Calculated properties

Crystal, Symmetry, Functional, Calculated onset above band gap [eV], Onset of direct absorption at 10 per μm [eV], Direct absorption at 589 nm [per μm], Efficiency of an ideal solar cell 0.5 μm thick by direct absorption [%]
In2UI4Cl2, #12, r²SCAN+rVV10 shifted to the HSE06 gap, 0.15, 4.14, 0.00, 7.8
Rb2MgPaSe4, #10, r²SCAN+rVV10 shifted to the HSE06 gap, 0.43, 4.45, 0.073, 10.7
Li2Ga2Te3Se, #5, r²SCAN+rVV10 shifted to the HSE06 gap, 0.14, 3.02, 0.00, 7.2
RbLa2Br6, #12, r²SCAN+rVV10 shifted to the HSE06 gap, 0.24, 0.91, 3.1, 17.9
Y2ScN3, #71, r²SCAN shifted to the HSE06 gap, 0.53, 1.75, 18, 17.8
RbLiCdTe2, #119, r²SCAN+rVV10 shifted to the HSE06 gap, 0.11, 3.17, 0.00, 14.4
FrCuF5, #71, r²SCAN shifted to the HSE06 gap, 0.07, 2.57, 0.00, 11.0
BaMoOF4, Pbcm, r²SCAN+U shifted to the HSE06 gap, 0.25, 1.84, 13, 21.6
Ag2GaAlSe4, #82, r²SCAN+rVV10 shifted to the HSE06 gap, 0.15, 3.17, 1.2, 20.9
K3TaPo2Se2, #42, r²SCAN shifted to the HSE06 gap + spin-orbit coupling, 0.04, 2.40, 6.6, 28.5
Cm5Ru2O12, #12, r²SCAN shifted to the HSE06 gap, 0.10, 2.15, 8.5, 25.5